We ran r²SCAN on iridium-193 Mössbauer spectra of CoIr₂Si [No. 63] and found that its Ir quadrupole splitting is -0.58 mm/s, its zz component of the Ir electric-field-gradient tensor in its principal axis system is -3.74 ×10²¹ V/m² and its Ir-site field-gradient asymmetry parameter is 0.18.
When Br₆ReTl [No. 15] is calculated with r²SCAN, the spin stiffness D is 589 meV Å² and the exchange stiffness is 2.0 pJ/m.